* SrCu3Zn2 [P6/mmm, hexagonal]: hybrid DFT (HSE06) DOS within ~0.2 eV of E_F 0.280 states/eV per atom
* hafnium indium carbide [R3m, rhombohedral]: hybrid DFT (HSE06) DOS within ~0.2 eV of E_F 0.183 states/eV per atom, mean carrier speed at the Fermi energy 7.670 10⁵ m/s, total-energy difference E − E_P63/mmc 30.26 meV/atom
* Ca2PtPd [Fm-3m, cubic]: TPSS DOS within ~0.2 eV of E_F 0.256 states/eV per atom
* ZrTi3Ag4 [P4mm, tetragonal]: hybrid DFT (HSE06) DOS within ~0.2 eV of E_F 0.463 states/eV per atom
* TiCu5 [F-43m]: hybrid DFT (HSE06) DOS within ~0.2 eV of E_F 0.498 states/eV per atom
* Ti3ZnAl2 [P4/mmm, tetragonal]: HSE12 DOS within ~0.2 eV of E_F 0.439 states/eV per atom
* Zr2AgAl [P4/mmm], +1.5% uniaxial strain along [110]: DFT (PBEsol) (remark: doubtful: the average over energy may be far from the value at the Fermi level itself, and can even change the other way) DOS within ~0.2 eV of E_F 0.790 states/eV per atom
* Ag8Al [I4/mmm]: hybrid DFT (HSE06) DOS within ~0.2 eV of E_F 0.236 states/eV per atom
* MnGa [P2_13, cubic]: MS1 DOS within ~0.2 eV of E_F 0.584 states/eV per atom, spin polarization around the Fermi energy -71.18 %, max. atomic spin moment m_s 3.250 μB
* ScNi2Pb [Fm-3m]: rMS-RPBEl DOS within ~0.2 eV of E_F 0.604 states/eV per atom, mean carrier speed at the Fermi energy 4.196 10⁵ m/s
* TiFe2Al [Fm-3m]: WC DOS within ~0.2 eV of E_F 0.898 states/eV per atom, mean carrier speed at the Fermi energy 2.121 10⁵ m/s, spin polarization around the Fermi energy -74.70 %, max. atomic spin moment m_s 0.569 μB
* GaB3N3As [R3m], on the lattice of AlB3N3As: r²SCAN+rVV10 DOS within ~0.2 eV of E_F 0.084 states/eV per atom
* Si3GeSn2 [P3m1, trigonal]: WC DOS within ~0.2 eV of E_F 0.027 states/eV per atom
* TaW3 [Immm, orthorhombic]: hybrid DFT (HSE06) DOS within ~0.2 eV of E_F 0.285 states/eV per atom, mean carrier speed at the Fermi energy 8.730 10⁵ m/s
* MgScCu [P-62m, hexagonal]: DFT (r2SCAN) DOS within ~0.2 eV of E_F 0.846 states/eV per atom
* TaNbCu3Al3 [P4mm, tetragonal], under biaxial strain of +1.5% in the (001) plane: hybrid DFT (HSE06) DOS within ~0.2 eV of E_F 0.361 states/eV per atom, total energy per atom referenced to zero strain 4.643 meV/atom, mean biaxial stress (tension positive) 3.119 GPa
* RbMoTeO6 [P312, trigonal], -0.5% uniaxial strain parallel to [0001]: DFT (PBEsol) DOS within ~0.2 eV of E_F 0.193 states/eV per atom, total energy per atom referenced to zero strain 0.041 meV/atom, uniaxial normal stress (compression negative) -0.162 GPa
* Nb2Si [I4/mcm, tetragonal], in the unit cell of Mo2Si: r²SCAN+SOC DOS within ~0.2 eV of E_F 0.607 states/eV per atom
* Hf3SSe4Te [P3m1], -0.5% uniaxial strain along [11-20]: LAK DOS within ~0.2 eV of E_F 0.145 states/eV per atom
* vanadium aluminium carbide MAX phase: optB88-vdW DOS within ~0.2 eV of E_F 0.589 states/eV per atom
* TiIr2 [Cmmm, orthorhombic]: vdW-DF DOS within ~0.2 eV of E_F 0.668 states/eV per atom
* C16 Zr2Ni, +1.5% uniaxial strain parallel to [110]: LAK DOS within ~0.2 eV of E_F 0.875 states/eV per atom
* dizirconium silicide [P-62m, hexagonal]: optB86b-vdW DOS within ~0.2 eV of E_F 0.792 states/eV per atom
* SnGe [Pmna, orthorhombic], -1% uniaxial strain parallel to [010]: BLYP DOS within ~0.2 eV of E_F 0.096 states/eV per atom
* Ti2TaCu3 [P2/m, monoclinic]: optB88-vdW DOS within ~0.2 eV of E_F 1.091 states/eV per atom
* CdCuSi [F-43m, cubic]: DFT-LDA DOS within ~0.2 eV of E_F 0.317 states/eV per atom, mean carrier speed at the Fermi energy 10.54 10⁵ m/s
* PbMg2ZnSeTe3 [Amm2, orthorhombic], in the unit cell of HgMg2ZnSeTe3: DFT (r2SCAN) DOS within ~0.2 eV of E_F 0.142 states/eV per atom
* Ba2IrZnO6 [Fm-3m], +2% biaxial strain in the (001) plane: DFT (PBEsol) (remark: not the ground state; doubtful: two programs disagree under PBEsol) DOS within ~0.2 eV of E_F 0.358 states/eV per atom, spin polarization around the Fermi energy 30.78 %
* Rh3In [P6_3/mmc, hexagonal]: DFT (r2SCAN) DOS within ~0.2 eV of E_F 0.710 states/eV per atom
* La3GeS2 [P-3m1, trigonal]: hybrid DFT (HSE06) DOS within ~0.2 eV of E_F 0.329 states/eV per atom
* AlPd2Cu [Fm-3m, cubic]: DFT (r2SCAN) DOS within ~0.2 eV of E_F 0.398 states/eV per atom, mean carrier speed at the Fermi energy 7.669 10⁵ m/s
* RhCu8 [I4/mmm]: DFT (PBEsol) DOS within ~0.2 eV of E_F 0.448 states/eV per atom